At the HSE06 hybrid DFT level, BiCuTe2 (bismuth copper telluride) in P3m1 shows a calculated band gap of 1.04 eV.

According to r²SCAN+rVV10, against HSE06's band edges, a substitutional antimony impurity at the tellurium site in chalcopyrite LiAlTe2 has a donor ionisation energy (E_C − E_D) of 2.56 eV, an E_A − E_V of 1.27 eV and an energy separation between the deepest defect level and the nearest band edge of 1.27 eV.

According to r²SCAN, GaAs with 50% GaP, doped with 10^18.95 cm⁻³ Zn, grown at 1000 °C with anion share 0.45 has a log10 p (cm^-3) of 18.95, an acceptor ionization energy of 0.0327 eV, a compensating charge density (log10 of the value in cm⁻³) of 12.75 and a chemical potential excess over saturation of -0.853 eV.

According to HSE06 hybrid DFT, Cu7Hg2Ga7Cl32 (copper mercury gallium chloride) in P1 has a calculated E_g (with SOC) of 1.35 eV.

At the r2SCAN meta-GGA level, the Pr-Pt compound PrPt3 in Pm-3m (remark: 4f moments left out) shows a magnetic moment per atom of 0.00 Bohr magnetons per atom.

According to r2SCAN meta-GGA, Am2O2(CN2) in P-3m1 has a degree of elongation of the equilibrium particle shape of 1.45, an equilibrium crystal shape (ECS) flatness of 1, a percentage of total facet area from the dominant form in the equilibrium morphology of 93 %, a weighted surface energy γ̄ (Wulff shape) of 0.66 J/m2, an energy of formation of a 5 nm nanocrystal of -1.851 eV/atom and a sphericity of the equilibrium crystal shape of 0.81.

According to r2SCAN meta-GGA, DyAcSi in Pnma has an average volume per atom of 29.6 Å³/atom.

At the r²SCAN+rVV10 level, CdI2-type MgI2 (10-13) shows a surface energy per unit area of 0.21 J/m2.

According to r²SCAN+rVV10, the K-Pd-Al-Bi compound KPd2AlBi in I4/mmm has an average volume per atom of 22.5 Å³/atom.

According to r²SCAN+rVV10, chalcopyrite ZnSiAs2 in I-42d has a magnetic moment per atom of 0.00 Bohr magnetons per atom.

At the r²SCAN+U level, Hg2CrO5 (mercury chromium oxide) in P-1 shows a density of 7.23 g/cm^3.

At the DFT (PBE) level, MgCr2Ge2 (magnesium chromium germanide) in I4/mmm shows a largest local moment of 2.05 μ_B, a net magnetization of 0.00 T, a modulus of the electron spin polarization P(E_F) of 0.0 % and an energy by which FM order is favored over the best competing order of -104 meV per magnetic atom.